Computed values

Within r²SCAN, LiAlB2O5 (space group No. 15) is found to have a band-gap shift per unit pressure of 38.2 meV/GPa, a computed band-gap deformation potential dE_g/d ln V of -2.27 eV, a computed volume deformation potential of the minimum direct band gap of -2.53 eV and an inverse volume compressibility of 59.3 GPa. TiZnAl (space group No. 74) was studied in r²SCAN, where its d ln μ/d ln V of the magnetic moment μ equals 1.62 and its inverse volume compressibility equals 118 GPa. Pd5Zn (space group C2/m) was studied in r²SCAN, where its unscreened Drude plasma frequency ħω_p equals 5.30 eV, its minimum Drude plasma frequency over polarization directions equals 4.28 eV, its plasmonic figure of merit −ε′/ε″ at 633 nm equals 0.73, its solar absorptance at zero transmittance equals 29 %, its light transmittance τv of a 10 nm layer equals 25 % and its spectral extent of optical hyperbolicity equals 0.00 eV. Within r2SCAN+rVV10, CsYI4 (space group C2/c) is found to have a principal component of the electric field gradient at the cesium site of 5.29 ×10²¹ V/m², an asymmetry parameter of the electric field gradient at Cs of 0.90, a modulus of the cesium nuclear quadrupole coupling e²Qq/h of 0.439 MHz, a highest Cs NQR frequency of 0.086 MHz, a principal component of the electric field gradient at the yttrium site of 2.51 ×10²¹ V/m² and an asymmetry parameter of the electric field gradient at Y of 0.32. Within r2SCAN+rVV10, Ta2MoSeS5 (space group No. 8) is found to have a plasma frequency of 1.73 eV, a root-mean-square Fermi velocity of 2.29 ×10⁵ m/s, a bulk resistivity × electron mean free path of 39.4 ×10⁻¹⁶ Ω m², a lowest free-carrier plasma energy of 0.25 eV, a maximum plasma frequency of 2.91 eV and a ρλ product along the best axis of 14.0 ×10⁻¹⁶ Ω m². Within r²SCAN, Zr2Pd2Zn3 (space group No. 12) is found to have a modulus of the palladium nuclear quadrupole coupling e²Qq/h of 83.8 MHz and a highest Pd NQR frequency of 22.5 MHz. SrPt2Ga2 (space group No. 129) was studied in r²SCAN, where its ρλ figure of merit along the worst transport axis equals 34.4 ×10⁻¹⁶ Ω m². Within r2SCAN+rVV10, K3Sc3SnSe8 (space group R-3m) is found to have a number of electrons in occupied 3p states per K atom of 6.0, a barycentre of the filled part of the K 3p band referenced to the valence band edge Ev of -13.51 eV, a number of electrons in occupied 3d states per Sc atom of 1.6, a number of electrons in occupied 5s states per Sn atom of 1.2, a barycentre of the filled part of the Sn 5s band referenced to the valence band edge Ev of -7.40 eV and a number of electrons in occupied 5p states per Sn atom of 2.0. Within r²SCAN, SrGa2Ge (space group No. 62) is found to have a plasma frequency of 2.67 eV, a root-mean-square Fermi velocity of 5.06 ×10⁵ m/s, a bulk resistivity × electron mean free path of 39.4 ×10⁻¹⁶ Ω m², a lowest free-carrier plasma energy of 1.59 eV, a maximum plasma frequency of 3.99 eV and a ρλ product along the best axis of 20.3 ×10⁻¹⁶ Ω m². Y4SiSeS2 (space group No. 10) was studied in r²SCAN, where its interband ε2 at 3 eV equals 6.3 and its interband ε2 at 5 eV equals 5.6. Within r²SCAN, ScMnRhPd (space group No. 216) is found to have a CIE L* of 73, an a* (CIELAB colour) of 6, a b* coordinate in CIELAB colour space of 7 and a CIELAB chroma C* of 9. CuZnPtO4 (space group No. 74) was studied in r²SCAN, where its mean atomic volume equals 11.1 Å3/atom. Within r²SCAN, CaGdO2 (space group No. 166) is found to have a ⟨μ_spin(Gd)⟩ including induced moments of 7.24 μB. C28H28Cl2Sn2 (space group No. 2) was studied in r2SCAN+rVV10, where its computed direct gap Eg^dir equals 4.13 eV and its computed electronic band gap Eg with SOC included equals 4.12 eV. CoPt3 (space group No. 123) was studied in r²SCAN, where its DOS at the Fermi level (SOC included) equals 0.81 per eV per atom and its E_coh with spin-orbit coupling equals 5.12 eV atom⁻¹. Within r²SCAN, Ac3NpP2N8 (space group P-3m1) is found to have a mean atomic volume of 14.7 Å3/atom.